harmonic transition-state theory on r²SCAN+rVV10//rev-vdW-DF2 gives the reaction CCCC* → 2 C2* on Rh(111) (remark: the same calculation in rev-vdW-DF2 missed its lab check on barriers; the slab's lower magnetic state isn't used) a log10 of the forward rate constant in s⁻¹ (200 °C) of -3.4, a log10 of the forward rate constant in s⁻¹ (300 °C) of -0.5, a log10 of the forward rate constant in s⁻¹ (400 °C) of 1.5 and a log10 of the backward rate constant in s⁻¹ (300 °C, per site at unit coverages) of 0.0.

harmonic transition-state theory on RPBE//rev-vdW-DF2 predicts that the reaction IrCp(CO)2* + O* → Ir(CO)2* + cyclo[CH(O)CHCHCHCH]* on Ir(211) (remark: a pose with a barely broken bond is lower; a much lower path may exist; only an estimate, as no saddle converged) has a log10 of the forward rate constant in s⁻¹ (200 °C, per site at unit coverages) of -15.5, a log10 of the forward rate constant in s⁻¹ (300 °C, per site at unit coverages) of -10.6 and a log10 of the forward rate constant in s⁻¹ (400 °C, per site at unit coverages) of -7.1.

harmonic transition-state theory on rev-vdW-DF2 predicts that the reaction Si3H8* → SiH3SiHSiH3* + H* on Ru/Si-terminated CsCl-type RuSi(110) (remark: this method missed its lab check on barriers; an adsorbate has partly split; the surface itself rearranges; it probably has a faster way to split) has a log10 of the forward rate constant in s⁻¹ (200 °C) of 5.5, a log10 of the forward rate constant in s⁻¹ (300 °C) of 6.7 and a log10 of the forward rate constant in s⁻¹ (400 °C) of 7.5.

harmonic transition-state theory on optB88-vdW//rev-vdW-DF2 gives the surface dissociation step CH₃CHCH* + * → CH₂CHCH* + H* on Al/Co-terminated CoAl(110) (remark: the same calculation in rev-vdW-DF2 missed its lab check on barriers) a log10 of the forward rate constant in s⁻¹ (200 °C) of 3.0, a log10 of the forward rate constant in s⁻¹ (300 °C) of 4.6, a log10 of the forward rate constant in s⁻¹ (400 °C) of 5.8 and a log10 of the backward rate constant in s⁻¹ (300 °C, per site at unit coverages) of 3.8.

harmonic transition-state theory on RPBE//rev-vdW-DF2 predicts that CH₃CH₂CH* → CH₃CH₂C* + H* on Ru(0001) has a log10 of the forward rate constant in s⁻¹ (200 °C) of 13.0, a log10 of the forward rate constant in s⁻¹ (300 °C) of 13.1, a log10 of the forward rate constant in s⁻¹ (400 °C) of 13.1 and a log10 of the backward rate constant in s⁻¹ (300 °C, per site at unit coverages) of 6.9.

harmonic transition-state theory on RPBE//rev-vdW-DF2 gives dissociation of adsorbed AlCl₃I into adsorbed AlCl₂I and an adsorbed Cl atom on Al-terminated γ-TiAl(110) (remark: only an estimate, as no saddle converged) a log10 of the forward rate constant in s⁻¹ (200 °C) of 4.3, a log10 of the forward rate constant in s⁻¹ (300 °C) of 5.7, a log10 of the forward rate constant in s⁻¹ (400 °C) of 6.6 and a log10 of the backward rate constant in s⁻¹ (300 °C, per site at unit coverages) of 2.8.

harmonic transition-state theory on rev-vdW-DF2 gives the reaction CH3NC* → CH2NC* + H* on W(110) (remark: this method missed its lab check on barriers) a log10 of the forward rate constant in s⁻¹ (200 °C) of 4.3, a log10 of the forward rate constant in s⁻¹ (300 °C) of 5.7, a log10 of the forward rate constant in s⁻¹ (400 °C) of 6.7 and a log10 of the backward rate constant in s⁻¹ (300 °C, per site at unit coverages) of 5.4.

harmonic transition-state theory on optB88-vdW//rev-vdW-DF2 gives the reaction SiF* → F* + Si* on Mo(111) (remark: the same calculation in rev-vdW-DF2 missed its lab check on barriers) a log10 of the forward rate constant in s⁻¹ (200 °C) of 11.0, a log10 of the forward rate constant in s⁻¹ (300 °C) of 11.2, a log10 of the forward rate constant in s⁻¹ (400 °C) of 11.4 and a log10 of the backward rate constant in s⁻¹ (300 °C, per site at unit coverages) of 7.0.

harmonic transition-state theory on RPBE//rev-vdW-DF2 gives the reaction MoCp2* + H* → Mo(Cp)* + CpH* on Mo/Si-terminated tetragonal MoSi2(110) (remark: the saddle is only one stage's, and another may be higher; DFT didn't follow the whole path) a log10 of the forward rate constant in s⁻¹ (200 °C, per site at unit coverages) of 0.9, a log10 of the forward rate constant in s⁻¹ (300 °C, per site at unit coverages) of 3.0, a log10 of the forward rate constant in s⁻¹ (400 °C, per site at unit coverages) of 4.5 and a log10 of the backward rate constant in s⁻¹ (300 °C, per site at unit coverages) of 1.3.

harmonic transition-state theory on RPBE//rev-vdW-DF2 predicts that the reaction SiH3Br* → SiH2Br* + H* on Si-terminated tetragonal WSi2(112) (remark: the reactant is unbound in this method, so this means little) has a log10 of the forward rate constant in s⁻¹ (200 °C) of 6.3, a log10 of the forward rate constant in s⁻¹ (300 °C) of 7.1 and a log10 of the forward rate constant in s⁻¹ (400 °C) of 7.7.

harmonic transition-state theory on optB88-vdW//rev-vdW-DF2 gives Al(C₂H₅)F* → AlF* + C₂H₅* on Al/Ir-terminated IrAl(110) (remark: the same calculation in rev-vdW-DF2 missed its lab check on barriers) a log10 of the forward rate constant in s⁻¹ (200 °C) of 3.9, a log10 of the forward rate constant in s⁻¹ (300 °C) of 5.4, a log10 of the forward rate constant in s⁻¹ (400 °C) of 6.5 and a log10 of the backward rate constant in s⁻¹ (300 °C, per site at unit coverages) of 5.8.

harmonic transition-state theory on rev-vdW-DF2 predicts that the reaction AlH3(N(CH3)3)* → AlH2(N(CH3)3)* + H* on Al-terminated Al3Ti(110) (remark: this method missed its lab check on barriers) has a log10 of the forward rate constant in s⁻¹ (200 °C) of 13.0, a log10 of the forward rate constant in s⁻¹ (300 °C) of 13.0, a log10 of the forward rate constant in s⁻¹ (400 °C) of 13.1, a log10 of the backward rate constant in s⁻¹ (300 °C, per site at unit coverages) of 11.4 and a log10 of the reaction probability per collision from the gas (300 °C) of 0.0.

harmonic transition-state theory on r²SCAN+rVV10//rev-vdW-DF2 gives SiCl₂F₂* → SiClF₂* + Cl* on the Si-terminated NiSi₂(111) surface (remark: the same calculation in rev-vdW-DF2 missed its lab check on barriers) a log10 of the forward rate constant in s⁻¹ (200 °C) of 4.4, a log10 of the forward rate constant in s⁻¹ (300 °C) of 5.8, a log10 of the forward rate constant in s⁻¹ (400 °C) of 6.7, a log10 of the backward rate constant in s⁻¹ (300 °C, per site at unit coverages) of -2.5 and a log10 of the reaction probability per collision from the gas (300 °C) of -7.6.

harmonic transition-state theory on optB88-vdW//rev-vdW-DF2 gives Al–I bond cleavage (Al(Me-amd)I* → Al(Me-amd)* + I*) on the Al/Rh termination of RhAl(110) (Me-amd: N,N'-dimethylacetamidinate) (remark: the same calculation in rev-vdW-DF2 missed its lab check on barriers; a pose with a barely broken bond is lower) a log10 of the forward rate constant in s⁻¹ (200 °C) of 12.1, a log10 of the forward rate constant in s⁻¹ (300 °C) of 12.2 and a log10 of the forward rate constant in s⁻¹ (400 °C) of 12.2.

harmonic transition-state theory on RPBE//rev-vdW-DF2 gives the reaction cyclo[CH2CHCHCHCHCHCHCH]* + O* → cyclo[CCHCH2CHCHCHCHCH]* + OH* on Cu(111) a log10 of the forward rate constant in s⁻¹ (200 °C, per site at unit coverages) of 3.9, a log10 of the forward rate constant in s⁻¹ (300 °C, per site at unit coverages) of 5.5, a log10 of the forward rate constant in s⁻¹ (400 °C, per site at unit coverages) of 6.6 and a log10 of the backward rate constant in s⁻¹ (300 °C, per site at unit coverages) of 7.5.

harmonic transition-state theory on optB88-vdW//rev-vdW-DF2 predicts that isomerization of the cyclic adsorbate cyclo[CH(O)CHCHCHCH]* to ring-opened CHCHCHCHCHO* on Ni(111) (remark: the same calculation in rev-vdW-DF2 missed its lab check on barriers) has a log10 of the forward rate constant in s⁻¹ (200 °C) of 7.1, a log10 of the forward rate constant in s⁻¹ (300 °C) of 8.2, a log10 of the forward rate constant in s⁻¹ (400 °C) of 9.0 and a log10 of the backward rate constant in s⁻¹ (300 °C) of 5.6.